{"compound": "O interstitial in an amorphous In-Ga mixed oxide (In:Ga = 1:5 by moles of metal)", "system": "at a site where it rests at charge 0 as a peroxide ion, with O bonded to Ga at 1.85 Å, Ga at 2.34 Å, and O bonded to Ga at 1.96 Å, In at 2.18 Å, Fermi level at the conduction band minimum, against ½O2", "method": "DD-PBE0", "remark": "a learned potential made the glass; not checked against measurements, and a related check on crystals missed; one site in one model; includes a lasting rearrangement of the glass", "formation energy in charge state -2 [eV]": -2.91}
{"compound": "Mg-Ta codoped zincblende AlN with 4.17% and 2.08% of the cations replaced, respectively", "system": "zero stress, one Al45Mg2TaN48 special quasirandom structure (SQS)", "method": "HSE06 on r2SCAN+rVV10 geometries", "remark": "not checked against measurements", "ΔEv relative to wurtzite (anion alignment) [eV]": 0.61, "ΔCBM vs. wurtzite, anion alignment [eV]": -0.47}
{"compound": "gas-phase dissociative ionization e⁻ + AlMe(tBu) → Al(tBu)⁺ + CH3 + 2 e⁻", "method": "B2GP-PLYP-D3(BJ)//ωB97X-D3(BJ)", "remark": "not checked against measurements", "thermochemical threshold at 0 K [eV]": 8.79}
{"compound": "a free-standing (011) film of 8 cation layers cut from polar orthorhombic (Pca21) ZrO2", "system": "polar axis c, with 1 H2O taken up on each face per 38 Å² cell", "method": "r2SCAN+rVV10", "remark": "not checked against measurements; it may have no barrier to the lower form; only metastable", "cation interlayer distance d_1,2, counted from the positive polar face [Å]": 1.459, "cation interlayer distance d_2,3, counted from the positive polar face [Å]": 1.993, "cation interlayer distance d_3,4, counted from the positive polar face [Å]": 1.727, "cation interlayer distance d_4,5, counted from the positive polar face [Å]": 1.895, "cation interlayer distance d_5,6, counted from the positive polar face [Å]": 1.700, "cation interlayer distance d_6,7, counted from the positive polar face [Å]": 1.930}
{"compound": "wurtzite AlN", "space_group": "P63mc", "system": "interstitial N next to interstitial N, charge +2", "method": "r2SCAN", "N Bader charge (mean of 2 atoms, 2.8 Å from defect centre) [e]": -2.37, "N Bader charge (mean of 2 atoms, 3.0 Å from defect centre) [e]": -2.38, "Al Bader charge (mean of 2 atoms, 3.1 Å from defect centre) [e]": 2.40, "Bader charge of one Al atom 3.4 Å from the defect center [e]": 2.40, "N Bader charge (mean of 2 atoms, 3.8 Å from defect centre) [e]": -2.39, "Bader charge of one N atom 4.6 Å from the defect center [e]": -2.40}
{"compound": "wurtzite CdS", "space_group": "P6_3mc, hexagonal", "system": "Ru_i", "method": "HSE06", "remark": "a lower state may be missing; this method missed its lab check", "q_min (lowest stable charge state) [e]": 0.00}
{"compound": "hydrolysis of the Si-Si bond in Si(OH)3-SiH3 (a cluster model of silicon) in aqueous solution", "system": "3 additional explicit water molecules, pure water, associative mechanism", "method": "PBE0-D3(BJ)/SMD//B3LYP-D4", "remark": "this method missed its lab check; the change with temperature is unreliable", "common logarithm of the transition-state theory (TST) rate per bond per second in pure water at 80 °C": -2.5, "common logarithm of the transition-state theory (TST) rate per bond per second in pure water at 160 °C": -1.3}
{"compound": "the gas-phase dissociative electron attachment e⁻ + SiMe3(OH) → SiMe3⁻ + OH", "method": "PBE0-D3(BJ)//ωB97X-D3(BJ)", "remark": "not checked against measurements", "thermochemical threshold at 0 K [eV]": 4.63}
{"compound": "the reaction PH3* → PH2* + H* on Rh(111)", "method": "harmonic transition-state theory on RPBE//rev-vdW-DF2", "remark": "the saddle is mainly another motion than the bond's breaking", "log₁₀ of the forward rate constant kf (s⁻¹) at 200 °C": 10.4, "log₁₀ of the forward rate constant kf (s⁻¹) at 300 °C": 10.7, "log₁₀ of the forward rate constant kf (s⁻¹) at 400 °C": 10.9, "log10 of the backward rate constant in site⁻¹ s⁻¹ at 300 °C and unit coverages": 5.2, "log10 of the reaction probability per incident gas molecule at 300 °C": 0.0}
{"compound": "Ta(CH2)(CH3)* dissociation to Ta(CH3)* + CH2* on Al3Ta(110)-Al", "method": "harmonic transition-state theory on optB88-vdW//rev-vdW-DF2", "remark": "the same calculation in rev-vdW-DF2 missed its lab check on barriers; the saddle has no imaginary mode on a rigid slab", "log₁₀ of the forward rate constant kf (s⁻¹) at 200 °C": 2.1, "log₁₀ of the forward rate constant kf (s⁻¹) at 300 °C": 4.0, "log₁₀ of the forward rate constant kf (s⁻¹) at 400 °C": 5.4, "log10 of the backward rate constant in site⁻¹ s⁻¹ at 300 °C and unit coverages": 10.3}
{"compound": "SiClOC(CH3)(CHC(CH3)(O)) adsorbed on Si-terminated IrSi(011) (axes b < a < c)", "method": "rev-vdW-DF2", "q_Bader(ads) [e]": -0.69, "ΔΦ upon adsorption (1 adsorbate per 1.57 nm²) [eV]": -0.04, "highest harmonic wavenumber of the adsorbate [1/cm]": 3062}
{"compound": "TiN(111), with a full layer of NH in the places of the next N", "system": "HfCl4 adsorbed, 0.93 nm² cell", "method": "r2SCAN+rVV10", "minimum interatomic distance between Hf of the adsorbed molecule and N of the substrate surface [Å]": 2.28, "minimum interatomic distance between Cl of the adsorbed molecule and H of the substrate surface [Å]": 2.26, "maximum relative elongation of the molecule's Hf–Cl bonds on adsorption [%]": 8, "sum of the Bader net atomic charges over the adsorbed molecule [e]": -0.19}
{"compound": "tetragonal GeO2", "system": "Ga_Ge, charge-state-specific ground-state geometry", "method": "HSE06", "remark": "not checked against measurements", "lowest principal value of the defect elastic dipole, q = -1, Fermi energy at the valence-band maximum (expansion positive) [eV]": 2.0, "middle eigenvalue of the elastic dipole tensor, charge state -1, EF at the valence band maximum (positive for lattice expansion) [eV]": 6.2, "largest principal value of the elastic dipole tensor in charge state -1 with the Fermi level at the VBM (positive for lattice expansion) [eV]": 7.4}
{"compound": "tetragonal AlTi", "space_group": "P4/mmm, tetragonal", "system": "freestanding 0.61 nm (001) film, indices of the four-atom cell, 3 atomic layers, both faces Al-terminated, 300 K, current along [100]", "method": "r2SCAN", "remark": "not checked against measurements", "G_ball/W [G₀/nm]": 2.46, "ballistic Landauer conductance per cross-sectional area G/A [×10¹⁵ S/m²]": 0.312, "area-normalized ballistic conductance relative to bulk": 0.366, "electrical conductivity normalized to the bulk value for the same constant relaxation time": 0.330}
{"compound": "tetragonal NbP", "space_group": "I4_1md, tetragonal", "system": "freestanding 0.66 nm (112) film, 6 atomic layers thick, inequivalent surfaces, Nb termination on top", "method": "r2SCAN", "remark": "magnetic here, unlike the bulk, perhaps spuriously", "relaxed interlayer spacing d_1,2 (layers numbered from the top) [Å]": 0.029, "relaxed interlayer spacing d_2,3 (layers numbered from the top) [Å]": 1.976, "relaxed interlayer spacing d_3,4 (layers numbered from the top) [Å]": 0.399}
{"compound": "glassy InGaZnO4", "system": "Zn atom (bonded to 5 O; 3.68 Å from the defect) at an O vacancy holding one H (charge +1; as H on metal; the missing O was bonded to 3 In and 1 Zn; nearest metals In at 2.1 Å, In at 2.3 Å, In at 2.4 Å, Zn at 2.4 Å and Zn at 3.0 Å)", "method": "HSE06 on r2SCAN geometries", "remark": "such values missed their lab check; a learned potential made the glass", "⁶⁷Zn quadrupole coupling C_Q (eQV_zz/h) [MHz]": 31.0}
{"compound": "gaseous FeOCl2", "system": "name: dichlorooxoiron", "method": "B2GP-PLYP-D3(BJ)//ωB97X-D3(BJ)", "remark": "not checked against measurements; spin-contaminated", "vertical ionisation energy (VIE) [eV]": 10.84, "first adiabatic ionization energy (cation relaxes to a rearranged structure) [eV]": 9.53, "vertical EA [eV]": 3.72, "EA (adiabatic) [eV]": 4.69}
{"compound": "clean (110) facet of Mo", "system": "Mo(C6H6)2 adsorbed on a full inhibitor layer of (dimethylamino)trimethylsilane (bound by SiMe3(NMe2) → SiC5H14N* + ½ H2; 2.0 per nm²), cell footprint 1.54 nm²", "method": "r2SCAN+rVV10", "remark": "not checked against measurements; a structure isn't fully relaxed", "adsorption energy for molecular (undissociated) adsorption, negative if favorable [eV]": -0.65}
{"compound": "(CH3)3CNH* → (CH3)3CN* + H* on the N-terminated ε-TaN(10-11) surface", "method": "harmonic transition-state theory on RPBE//rev-vdW-DF2", "log₁₀ of the forward rate constant kf (s⁻¹) at 200 °C": 5.1, "log₁₀ of the forward rate constant kf (s⁻¹) at 300 °C": 6.5, "log₁₀ of the forward rate constant kf (s⁻¹) at 400 °C": 7.5, "log10 of the backward rate constant in site⁻¹ s⁻¹ at 300 °C and unit coverages": -0.6}
{"compound": "amorphous oxide with a metal composition of In:Ga:Zn = 2:2:1", "system": "O atom (bonded to 3 In and 1 Zn at 2.10 to 2.19 Å), sample 8, generated by quenching, no defect introduced", "method": "r2SCAN", "remark": "such values missed their lab check; a learned potential made the glass", "oxygen-17 quadrupolar coupling C_Q [MHz]": 1.45, "η (EFG)": 0.46}
{"compound": "Ge(001)-(2×1)-H surface", "system": "reaction BCl3(g) + H* → BCl2* + HCl(g) (exchange with a surface group; the two bonds swap partners) at a surface Ge atom, cell cross-section 2.56 nm² parallel to the surface", "method": "r2SCAN+rVV10", "zero-point vibrational energy (ZPVE) correction to the barrier height, measured from the adsorbed state [eV]": -0.07, "ZPE correction to the apparent activation barrier, measured from the separated reactants [eV]": -0.06, "ZPE contribution to the adsorption energy of the precursor state before reaction [eV]": 0.01, "ZPE correction to the reaction energy, separated reactants → separated products [eV]": -0.04}
{"compound": "fluorinated wurtzite ZnO(10-10), with 11.9 F per nm²", "system": "ligand transfer F* + SiCl4 → Cl* + SiFCl3, which hands Cl to a top Zn atom (originally bonded to 4 F and 1 O), 1.34 nm² cell", "method": "HSE06-D3(BJ)//r2SCAN+rVV10", "remark": "r2SCAN+rVV10 missed its lab check on barriers; the surface is metastable, as it has a lower form", "activation barrier relative to the adsorbed state [eV]": 0.61, "energy of the transition state relative to the isolated reactants [eV]": 0.05, "reverse activation energy from the adsorbed products [eV]": 1.60, "overall barrier including desorption (largest rise from any state to a later one) [eV]": 0.61}
{"compound": "stack of pseudomorphic Si on Si0.75Ge0.25(001)", "system": "interface number 1", "method": "HISS", "remark": "the same calculation in HSE06 missed its lab check", "valence band offset (VBM of Si0.75Ge0.25 less that of Si) [eV]": 0.18}
{"compound": "Heusler Ga2IrLi", "system": "(001) surface orientation, [110] transport direction, no grain boundaries, purely diffuse surface scattering", "method": "r2SCAN + a Boltzmann size-effect model", "remark": "not checked against measurements; its bulk resistivity comes from a calculation that missed its lab check", "thin-film resistivity at 295 K and 5 nm thickness [μΩ·cm]": 27.0, "thin-film resistivity at 295 K and 10 nm thickness [μΩ·cm]": 22.2, "thin-film resistivity at 295 K and 20 nm thickness [μΩ·cm]": 19.7}
{"compound": "near-interfacial V_O defect with one Cl atom added, a-SiO2 on a-InGaZnO4, model #2", "system": "d_int = 1.7 Å (in a-SiO2, from interface #1)", "method": "HSE06", "remark": "one site in one model; includes a wider rearrangement of the stack; a nearby site is lower; a lower state of another sort isn't counted; not checked against measurements", "Eb(Cl) at EF = EV of a-InGaZnO4 (vs. free Cl atom, Eb > 0 means bound) [eV]": 2.10, "Cl binding energy with EF at midgap of a-InGaZnO4 (free-atom reference, positive = bound) [eV]": 3.41}
{"compound": "Σ9 (221)[1-10] symmetric tilt CSL boundary in a bicrystal of CsCl-type NiAl with hydrogen in interstitial boundary sites", "system": "1.35 solute atoms/nm²", "method": "RPBE", "remark": "not checked against measurements; a lower structure may exist", "minimum E_seg with respect to an equivalent bulk NiAl site (negative if bound) [eV]": -0.52}
{"compound": "cubic Pt", "space_group": "Fm-3m, cubic", "system": "close-packed step with a triangular microfacet (type B) between (111) terraces, Pt atom coordinated by 7 atoms within 3.32 Å, non-reconstructed (775) vicinal with single-height steps separating terraces of width 15.2 Å", "method": "PBEsol", "displacement Δz from the ideal bulk site along the outward normal of the vicinal surface [Å]": -0.17, "mean signed deviation of bond lengths from their bulk values [%]": -2.4, "centre of gravity of the occupied d states referenced to the Fermi energy [eV]": -2.65}
{"compound": "gas-phase reaction BiMe2(NEtMe) → BiMe2 + NEtMe", "method": "ωB97M(2)//PBE0-D3(BJ)", "remark": "not checked against measurements", "bond-breaking enthalpy at 298 K [kJ mol⁻¹]": 186.2}
{"compound": "zinc-blende Si0.5Ge0.5", "system": "Vac_Si-F_i, chemically ordered alloy, total spin moment of 0 μ_B in the +1 charge state and 1 μ_B in the 0 charge state", "method": "HSE06", "remark": "the same atoms are lower as another defect", "(0/+1) level relative to the valence band maximum [eV]": 0.33, "(0/+1) level's depth below the conduction band minimum [eV]": 0.76}
{"compound": "SiCl2F2_ad → SiCl2F_ad + F_ad on PtSi (011) (Si-terminated, axes b < a < c)", "method": "rev-vdW-DF2", "remark": "not checked against measurements", "ΔEr (each adsorbed species calculated separately) [eV]": -1.19}
{"compound": "gas-phase ion-pair dissociation e⁻ + WFCl2 → WFCl⁺ + Cl⁻ + e⁻", "method": "CCSD(T)//ωB97X-D3(BJ)", "remark": "not checked against measurements", "thermochemical threshold at 0 K [eV]": 8.89}
{"compound": "amorphous In-Zn mixed oxide with a molar In-to-Zn ratio of 1:3", "system": "O vacancy (charge +1; the missing O was bonded to 4 Zn; nearest metals Zn at 1.7 Å, Zn at 2.0 Å, Zn at 2.4 Å, Zn at 2.5 Å and Zn at 3.4 Å)", "method": "r2SCAN", "remark": "not checked against measurements; a learned potential made the glass; this form is never the stable one in HSE06", "standard deviation of the full EPR spectrum due to In, Ga and H hyperfine splittings [mT]": 18.1, "rms width of the whole ESR spectrum from In, Ga and H hyperfine coupling with the dominant nucleus omitted [mT]": 10.7, "normalized participation ratio of the spin density (~150-atom cell)": 0.078}